Computed values

Within PBE, KSbSe2 (P2/c) is found to have a reciprocal of the direction-averaged inverse hole effective mass of 1.406 m_e.